crystal; space group; case; functional; remark; result
In2GaPBi2; I-4m2, tetragonal; -; LDA; -; V/N 30.4 Å³/atom
Fe2Pt3Ni2; Cm; -; LDA; doubtful: it includes the strain energy of another functional's geometry; E_form -0.04 eV atom⁻¹
Ba3OS2; P-3m1, trigonal; P-3m1 ordered phase, 17% dissimilar pairs; TASK; -; theoretical E_g 3.44 eV
CsK2InBr4; I4/mmm, tetragonal; at 4 GPa; r2SCAN; -; V/N 33.6 Å³/atom
TiMo3V2N6; P3m1, trigonal; -; LDA; -; density of states within about 0.4 eV of the Fermi energy 0.468 states/eV per atom
Pd3Au3In2; Pmmm, orthorhombic; -; AM05; doubtful: the k-mesh, or the interpolation on it, may be too coarse; density of states within about 0.2 eV of the Fermi energy 0.377 states/eV per atom
MgAl10O16; R3m, rhombohedral; -; r2SCAN; -; V/N 9.3 Å³/atom
CeBiTe; P4/nmm; -; PET-OMat-S (machine-learned potential); -; bulk modulus B 52 GPa